Rh4NiSi2(10-11) surface in R-3m, 10.3 Å thick film by vdW-DF-C09 → density of electronic states g(E) within roughly 0.2 eV on either side of the Fermi level 0.930 states/eV per atom, spin polarization near E_F -23.29 %, largest local spin magnetic moment μ_spin 0.465 μ_B
thallous carbonate (Tl2CO3) in C2/m, neutral interstitial oxygen (O_i), periodic cell with 36 atoms by DFT-r2SCAN → maximum atomic displacement in the host lattice 0.317 angstrom
PtAuAg2(11-20) surface in P-6m2, 5.6 Å thick film by MS-PBEl → density of electronic states g(E) within roughly 0.2 eV on either side of the Fermi level 0.528 states/eV per atom
SiO2 in I-42d, Fe substituting for Si, 25% Fe by optPBE-vdW (remark: doubtful: the cells may differ in a second way, such as a distortion that only some of them made, so their differences needn't come from the stated change) → largest local spin magnetic moment μ_spin 3.169 μ_B